First-principles data

When the (10-10) surface of Al2Rh (P-62m) (d_slab = 6.1 Å) is calculated with DFT (r2SCAN), the density of states within about 0.2 eV of the Fermi level is 0.419 states/eV per atom.